First-principles data

With HSE06 hybrid DFT, we obtain for Ca6Al7O16F (I-42d) a computed smallest valence-to-conduction band separation at the same k-point of 5.45 eV and a computed E_gap with SO coupling of 5.44 eV. With HSE06 hybrid DFT, we obtain for monoclinic BN2S2OF7 (P21/m, #11) a computed smallest valence-to-conduction band separation at the same k-point of 7.54 eV and a computed E_gap with SO coupling of 7.52 eV. With HSE06 hybrid DFT, we obtain for Ba2WO3F4 (Cc) a computed smallest valence-to-conduction band separation at the same k-point of 5.32 eV, a computed E_gap with SO coupling of 5.22 eV and a computed min. direct gap (incl. SOC) of 5.22 eV. With HSE06 hybrid DFT, we obtain for orthorhombic Pd2Te3 (Cmcm, #63) a computed smallest valence-to-conduction band separation at the same k-point of 0.99 eV, a computed E_gap with SO coupling of 0.47 eV and a computed min. direct gap (incl. SOC) of 0.97 eV. Calculations on monoclinic TlPbO(AsO4) (C2/c, #15) with HSE06 hybrid DFT yield a computed smallest valence-to-conduction band separation at the same k-point of 3.75 eV, a computed E_gap with SO coupling of 3.61 eV and a computed min. direct gap (incl. SOC) of 3.69 eV. With HSE06 hybrid DFT, we obtain for tetragonal Na5Pr4Si4O16F (I-4, #82) (remark: 4f levels left out) a computed smallest valence-to-conduction band separation at the same k-point of 6.27 eV. With HSE06 hybrid DFT, we obtain for InPu2Br6 (P-31m) a computed smallest valence-to-conduction band separation at the same k-point of 0.63 eV. Calculations on orthorhombic CaScPu2O8 (Pmmn, #59) with HSE06 hybrid DFT yield a computed smallest valence-to-conduction band separation at the same k-point of 2.66 eV. Calculations on NpV2PoO8 (Cm) with r2SCAN+U yield a computed smallest valence-to-conduction band separation at the same k-point of 0.54 eV and a computed E_gap with SO coupling of 0.26 eV. Calculations on β-Gd2Mo3O12 (P-421m, #113) with HSE06 hybrid DFT yield a computed smallest valence-to-conduction band separation at the same k-point of 5.10 eV. Calculations on monoclinic CsBePuSe3 (P21/m, #11) with HSE06 hybrid DFT yield a computed smallest valence-to-conduction band separation at the same k-point of 2.15 eV. Calculations on monoclinic Rb2MgPa2Se6 (C2/m, #12) with HSE06 hybrid DFT yield a computed smallest valence-to-conduction band separation at the same k-point of 2.17 eV. Calculations on orthorhombic Rb2KLiTe2 (Ibam, #72) with HSE06 hybrid DFT yield a computed smallest valence-to-conduction band separation at the same k-point of 2.88 eV, a computed E_gap with SO coupling of 2.64 eV and a computed min. direct gap (incl. SOC) of 2.64 eV. Calculations on Rb5Ni2O4 (P-1) with r2SCAN meta-GGA yield a computed smallest valence-to-conduction band separation at the same k-point of 0.06 eV. Calculations on tetragonal tungsten bronze K2CeNb5O15 with r2SCAN+U yield a computed smallest valence-to-conduction band separation at the same k-point of 0.67 eV. Calculations on monoclinic Rb2ZrSi2O7 (P21/m, #11) with HSE06 hybrid DFT yield a computed smallest valence-to-conduction band separation at the same k-point of 6.28 eV and a computed E_gap with SO coupling of 6.27 eV. Calculations on tetragonal NaCuIn2Te4 (I-4, #82) with HSE06 hybrid DFT yield a computed smallest valence-to-conduction band separation at the same k-point of 1.32 eV, a computed E_gap with SO coupling of 1.07 eV and a computed min. direct gap (incl. SOC) of 1.07 eV. Calculations on orthorhombic Mg2MnSe3 (Imm2, #44) with HSE06 hybrid DFT yield a computed smallest valence-to-conduction band separation at the same k-point of 3.40 eV. Calculations on monoclinic RbPaOBr4 (C2/m, #12) with HSE06 hybrid DFT yield a computed smallest valence-to-conduction band separation at the same k-point of 3.88 eV, a computed E_gap with SO coupling of 3.49 eV and a computed min. direct gap (incl. SOC) of 3.67 eV. Calculations on orthorhombic Ba2Ga2O5 (Imma, #74) with HSE06 hybrid DFT yield a computed smallest valence-to-conduction band separation at the same k-point of 2.78 eV and a computed E_gap with SO coupling of 2.78 eV. Calculations on rutile NiF2 with GW (G0W0 from r2SCAN) yield a computed smallest valence-to-conduction band separation at the same k-point of 6.60 eV, a computed E_gap with SO coupling of 6.50 eV, a QP weight at the VBM of 0.73 and a quasiparticle residue at the bottom of the conduction band of 0.71. In the lab, it shows a band gap of 9.0 eV. With HSE06 hybrid DFT, we obtain for trigonal CeNiUO6 (P-31c, #163) a computed smallest valence-to-conduction band separation at the same k-point of 3.02 eV and a computed E_gap with SO coupling of 2.81 eV. With HSE06 hybrid DFT, we obtain for triclinic Ni2CoTi3(PO4)6 (P1, #1) a computed smallest valence-to-conduction band separation at the same k-point of 2.46 eV. With HSE06 hybrid DFT, we obtain for monoclinic Fe2C2N3H3F5 (C2/c, #15) a computed smallest valence-to-conduction band separation at the same k-point of 0.51 eV.